At the optB88-vdW on rev-vdW-DF2 geometries level, an ordered monolayer of the carboxylic acid C7H5F9O2 (R-COOH → RCOO* + ½ H2, R = 1H,1H,2H,2H-perfluorohexyl) on bare Co(0001) (3.81 molecules per nm², 2 per cell) (remark: not checked against measurements; uncertain by about 0.2 μB) shows a FM slab spin moment difference, coated minus uncoated of -0.1 μB per molecule.